Computed values

PET-OMAD-S (machine-learned potential) predicts that TiHfSiGe [Pmmm] has a ΔE_f of -0.53 eV per atom.
DFT-PBE gives Zr3Ni2Zn [Fd-3m] a ΔE_f of -0.31 eV per atom.
DFT (LDA) gives Sr2ZrNbO6 [P4/mmm] (remark: doubtful: it includes the strain energy of another functional's geometry) a ΔE_f of -3.40 eV per atom.
LAK predicts that MoFeIr2B2 [Pmn2_1] (remark: doubtful: it includes the strain energy of another functional's geometry) has a ΔE_f of -0.20 eV per atom.